Simulation summary

Formula & Space group & Case & Functional & Electron affinity χ [eV] \\
\hline
(0 1 0)-oriented CdCu$_{2}$GeSeS$_{3}$ surface & Cm, monoclinic & terminated by half a layer of CuS, with CdGeSeS beneath, from the bulk band edges & HSE06 & 4.82 \\